r2SCAN gives MnCuSb (space group F-43m) a Mn spin moment magnitude (with SOC) of 4.20 Bohr magnetons.
r2SCAN gives La2Pd4InSb3 (space group P-4m2) a bare intraband plasma frequency ħω_p of 3.99 eV, a minimum unscreened plasma energy over polarizations of 3.31 eV, an energy of the lowest plasmon mode of 12.39 eV, an absorptance averaged over the solar spectrum in the opaque limit of 47 %, a visible light transmittance of a 10 nm film of 33 % and a width of the hyperbolic region of 0.00 eV.